{"formula": "rutile SnO2", "sg": "P4_2/mnm", "case": "O-site vacancy, charge +1, spin 1/2, about C2v symmetry, nucleus: Sn with 6 O at 2.05 to 2.12 Å, 3.71 Å from the atom with the most spin", "xc": "DFT-HSE06", "remark": "the isotropic part lacks core polarization", "isotropic ¹¹⁹Sn hyperfine coupling a [MHz]": -567, "axial ¹¹⁹Sn hyperfine coupling b (A∥ = a + 2b) [MHz]": -13.4}